DFT results

Formula & System & Theory & Remark & net atoms-in-molecules (Bader) charge on the adsorbate [e] & Adsorbate-induced shift of the vacuum level [eV] & Absolute value of the Hirshfeld magnetic moment on the adsorbate [μ_B] \\
\hline
(benzene)(1,3-cyclohexadiene)ruthenium adsorbed on bare monoclinic WO3(001) & associative (non-dissociative) adsorption at 0.92 nm⁻² & r2SCAN+rVV10 & the gap nearly closes, so it's sensitive to the cell and method & 0.83 & -3.05 & 0.85 \\